First-principles data

formula; space group; system; theory; remark; ideal shear strength (first peak of the true stress) [GPa]; ratio of the ideal strength to the shear modulus
Rh2Si; Pnma; Co2Si-type structure, axes b < a < c, in shear on (101) along [010], other stresses relaxed; r²SCAN; this method missed its lab check; 10.3; 0.087